First-principles data

Within r²SCAN+D3(BJ)-ATM, a neutral Mg vacancy defect in Ca₅Mg (space group P6̄2m, no. 189) (36-atom supercell, Ca-rich conditions) (remark: doubtful: it includes the strain energy of another functional's geometry) is found to have a formation enthalpy of 1.42 eV.
Within r²SCAN, a (010)-oriented surface of Al₅LaNi₂ (space group Immm, no. 71) (thickness t = 7.0 Å) is found to have a surface energy σ of 1.68 J m-2.
The (010) surface of Ca3Sc2HfAs6 (space group C2/m) (17.7 Å film) was studied in optPBE-vdW, where its vacuum work function equals 4.35 eV.
Within HSE, a (010)-oriented surface of Ge₂MoPt₂Si (space group Pmc2₁, no. 26) (thickness t = 9.3 Å) is found to have a vacuum work function of 4.29 eV.